PBEsol run on trigonal intermetallic Zr2Pd4ZnAl in P-3m1, No. 164 finished: lowest optical phonon at the zone centre (negative if imaginary) = 75.42 cm⁻¹
PET-OMat-S (machine-learned potential) run on orthorhombic intermetallic IrNi5 in Amm2, No. 38 finished: lowest optical phonon at the zone centre (negative if imaginary) = 97.82 cm⁻¹
PET-OMAD-S (machine-learned potential) run on La2Rh2Bi in P4/mbm finished: lowest optical phonon at the zone centre (negative if imaginary) = 31.66 cm⁻¹
PBEsol run on rhombohedral intermetallic ScRu2CoGa4 in R-3m, No. 166 finished: lowest optical phonon at the zone centre (negative if imaginary) = 92.42 cm⁻¹
PBEsol run on tetragonal intermetallic CaHfIr in P4/nmm, No. 129 finished: lowest optical phonon at the zone centre (negative if imaginary) = 83.89 cm⁻¹
PBEsol run on rhombohedral magnesium platinum silicide (Mg4PtSi2) in R-3m, No. 166 finished: lowest optical phonon at the zone centre (negative if imaginary) = 100.6 cm⁻¹
BLYP run on BaSrSi in Pnma finished: lowest optical phonon at the zone centre (negative if imaginary) = 38.75 cm⁻¹
PET-OMAD-S (machine-learned potential) run on orthorhombic intermetallic Ta3Mo2Rh in Cmmm, No. 65 finished: lowest optical phonon at the zone centre (negative if imaginary) = 101.6 cm⁻¹